First-principles data

ωB97M-V//r2SCAN+rVV10 predicts that SiH3(NMe2) adsorbed on Si(100)-(2×1), with one Br on each dimer atom (undissociated, 0.85 molecules/nm²) (remark: not checked against measurements) has a binding energy to the surface (negative if bound) of -0.40 eV.